DFT results

[HSE06] Y4Cu3AgSe8 (P3m1): ρ_calc = 5.533 g/cm3, avg. NN distance rNN = 2.561 angstrom, lattice constant a = 8.250 angstrom, c-axis lattice parameter = 6.547 angstrom, average distance between Cu and its 4 nearest neighbours = 2.489 angstrom, average distance between Ag and its 4 nearest neighbours = 2.640 angstrom
[PBEsol] UBiTe (P4/nmm), neutral interstitial hydrogen (H_{i}), 24-site supercell: D(E) averaged from about 0.4 eV below to about 0.4 eV above EF = 2.118 states/eV per atom, spin polarization near the Fermi level = 86.80 %, total magnetic moment per cell = 20.46 μ_B, maximum local spin moment = 2.409 μ_B
[optB88-vdW] Lu4ZrTi3O14 (R-3m): calculated VBM–CBM gap = 2.64 eV
[HISS+SOC] MgScCu2Ga2 (P-3m1), (11-20) surface, 10.6 Å film: workfunction = 4.22 eV
[HSE06] Bi2MoO6 (P42/mnm), vanadium on the molybdenum site, 1 of 4 replaced: calculated largest energy gap near the Fermi level = 1.287 eV, calculated HOMO-LUMO gap = 0.000 eV; vs observed: undoped Bi2MoO6 (Pca21): band gap 2.7 eV (approximate value)
[PBEsol] Pt3Cu (C2/m), neutral interstitial nitrogen (N_{i}), 36-atom cell, Pt-rich growth conditions: energy of formation = 2.46 eV
[PBEsol] Ag3Cu (P-6m2), platinum on the copper site (PtCu), 1 of 9 replaced: D(E) averaged from about 0.4 eV below to about 0.4 eV above EF = 0.283 states/eV per atom
[PBEsol+DMFT] NbPt2 (I4/mmm), (110)-oriented surface, 7.2-Å-thick slab: largest long-lived d-shell local moment in the paramagnetic state = 0.163 μ_B, highest instantaneous on-site magnetic moment of the d electrons = 1.732 μ_B, quasiparticle mass enhancement = 1.094
[HSE06] CsVP2S7 (C2), neutral sulfur-site vacancy (v_{S}) (site 4 of 4), 33-site supercell, all Δμ = 0 relative to the elemental phases: energy of formation = 1.24 eV
[PBEsol] CaCoMnGe2 (I-4m2), (100) surface, 3.9 Å film: D(E) averaged from about 0.2 eV below to about 0.2 eV above EF = 0.727 states/eV per atom, spin polarization near the Fermi level = -11.52 %, maximum local spin moment = 3.267 μ_B
[PBEsol] Sr2Mg5In3 (C222), Ba substituting for Sr, 1 in 6: D(E) averaged from about 0.4 eV below to about 0.4 eV above EF = 0.478 states/eV per atom
[r²SCAN+SOC] Nb2CN (P63/mmc), phosphorus on the carbon site (PC), 1 of 8 replaced: substitution energy = 0.31 eV
[PBEsol] BaIr2Sn2 (Fddd), (010)-oriented surface, 8.6-Å-thick slab: D(E) averaged from about 0.2 eV below to about 0.2 eV above EF = 0.772 states/eV per atom
[HSE06] Al2BP3 (Imm2), (100)-oriented surface, 7.2-Å-thick slab: calculated VBM–CBM gap = 1.59 eV
[r2SCAN] Li4IrO5 (I4/m), (100)-oriented surface, 9.9-Å-thick slab (remark: doubtful: the cell's symmetry or starting geometry may have kept it from a lower structure): workfunction = 5.37 eV
[mBEEF] Ag2HgGeSTe3 (Cm): calculated VBM–CBM gap = 0.26 eV